compound	space group	case	theory	remark	isotropic hyperfine parameter a for zirconium-91 [MHz]
monoclinic zirconium dioxide	P2$_1$/c, No. 14	substitutional germanium impurity at the zirconium site neighboring a substitutional nitrogen impurity at the oxygen site, charge 0, spin 1/2, on the O site with 3 Zr at a mean 2.09 Å, about C1 symmetry, nucleus: Zr with 6 O at 2.05 to 2.31 Å and 1 N at 2.25 Å, 2.25 Å from the atom with the most spin	DD-PBE0 on HSE06 geometries	this charge is never the stable one; the isotropic part is numerically unsure by about 3 MHz; the isotropic part lacks core polarization	13.3